DFT results

NaIrTe2 (space group P63/mmc) was studied in PBEsol, where its bulk elastic modulus equals 47 GPa.
AuPO4 (space group #15) was studied in r²SCAN, where its bulk elastic modulus equals 33 GPa.
Within PET-OMat-S (machine-learned potential), V2CuGa (space group #123) is found to have a bulk elastic modulus of 139 GPa.
LaGd2Al3Te6 (space group #1) was studied in MACE-MPA-0 (machine-learned potential), where its bulk elastic modulus equals 46 GPa.
Nb4Ru (space group #166) was studied in PBEsol, where its bulk elastic modulus equals 215 GPa.
CrIn2SbO8 (space group #65) was studied in PBEsol, where its bulk elastic modulus equals 186 GPa.
Within rVV10, ZrTiSe2Te2 (space group #156) is found to have a bulk elastic modulus of 32 GPa.
Hf3Mn2Pd (space group #123) was studied in SevenNet-0 (machine-learned potential), where its bulk elastic modulus equals 158 GPa.